First-principles data

Calculations on the band of the torsion of OH bonded to Ge (one mode per cell) at the reacting site after the step O-H* + Hf(NMe2)4 → O-Hf(NMe2)3* + HNMe2 on 2×1-reconstructed (100) face of germanium with each row consisting of identically oriented OH–Ge–Ge–H dimers (1.3 nm² cell) with DFT (PBEsol) (remark: not checked against measurements; another conformer than in r2SCAN+rVV10; the product may have lower forms) yield an I_IR per cell (E ⊥ surface) of 0.2 km/mol.
Calculations on F ingress at the Si-terminated (111) face of NiSi2 (the most weakly bound atom of an adsorbed layer of 9.8 F atoms/nm² (5 per cell), with the others left on the surface, from its most stable site on the surface to that up to 2.58 Å deep) with r2SCAN+rVV10 + harmonic transition-state theory on rescaled rev-vdW-DF2 geometries and vibrations (remark: not checked against measurements; metastable, as a structure with another adatom moved lies lower; a lower minimum on the outer side makes the barrier from there higher; the saddle leads to a state with another adatom moved) yield a log₁₀ k (T = 200 °C, k in s⁻¹) of -15.1, a log₁₀ k (T = 300 °C, k in s⁻¹) of -10.2 and a log₁₀ k (T = 400 °C, k in s⁻¹) of -6.9.
With G0W0@ωB97X-D3(BJ)//ωB97X-D3(BJ), we obtain for gaseous FeCl3 (name: iron trichloride) (remark: not checked against measurements) an ionisation energy of occupied level 1, counted from the highest, degenerate levels grouped of 11.6 eV, an ionisation energy of occupied level 2, counted from the highest, degenerate levels grouped of 11.6 eV, an ionisation energy of occupied level 3, counted from the highest, degenerate levels grouped of 12.2 eV, an ionisation energy of occupied level 4, counted from the highest, degenerate levels grouped of 12.3 eV, an ionisation energy of occupied level 5, counted from the highest, degenerate levels grouped of 12.3 eV and an ionisation energy of occupied level 6, counted from the highest, degenerate levels grouped of 12.7 eV.
With DFT (r2SCAN), we obtain for the Ga-Nb pair (Ga(Zr)–Nb(Zr)) in monoclinic zirconia (P2_1/c, #14) (charge 0) (remark: such values missed their lab check, which had only other elements) a defect-induced change in the 3d binding energy of one zirconium atom 3.1 Å from the center of the defect (initial-state model, relative to the perfect crystal) of 0.21 eV, a defect-induced change in the 3d binding energy of one zirconium atom 4.4 Å from the center of the defect (initial-state model, relative to the perfect crystal) of -0.13 eV and a defect-induced change in the 3d binding energy of one zirconium atom 5.2 Å from the center of the defect (initial-state model, relative to the perfect crystal) of 0.16 eV.
Calculations on charge-compensated Er-doped tetragonal Hf0.5Zr0.5O2 (P42/nmc) with Er on 6.25% of cation sites and vacancies on 1.56% of O sites (clamped to the polar phase's (001) plane at 0% biaxial strain, in its own lowest orientation, one quasi-random Hf15Zr15Er2O63 cell) with DFT (r2SCAN) (remark: the same calculation in r2SCAN+rVV10 missed its lab check; the tetragonal cell is distorted, and is tetragonal only on average) yield an energy relative to the polar orthorhombic Pca2_1 film of 30.2 meV per formula unit.
Calculations on the reaction Sn(CO)* + 4 F* → Sn vacancy + SnF4(CO)(g) at a top Sn atom (originally bonded to 5 O and 1 F) on fluorinated rutile SnO2(110), with 9.3 F per nm² (1.29 nm² cell) with ωB97M-V//r2SCAN+rVV10 (remark: not checked against measurements; a state may be metastable; sensitive to the slab's thickness) yield an etch product desorption energy of 4.38 eV.
With HSE06 on r2SCAN geometries, we obtain for an In atom (bonded to 6 O; 3.92 Å from the defect) at an O vacancy with one H 2.9 Å away (charge -1; as H on metal; the missing O was bonded to 2 In and 2 Ga; the metals nearest to the vacant site are Zn at 0.9 Å, In at 2.2 Å, In at 2.4 Å, Ga at 2.6 Å and Zn at 3.4 Å) in a-In–Ga–Zn–O with cation ratio In:Ga:Zn = 2:3:1 (remark: such values missed their lab check, which had only other elements; a learned potential made the glass; metals trap two of the electrons, and in HSE06 such forms are almost never as stable as charge +1) a quadrupole coupling constant C_Q of ¹¹⁵In of -142 MHz.
With r2SCAN with HSE06 band edges, we obtain for a Ca-for-Ba substitution (Ca(Ba)) in rhombohedral barium titanate (remark: a further charge may be stable) a lowest stable net charge of 0.00 e.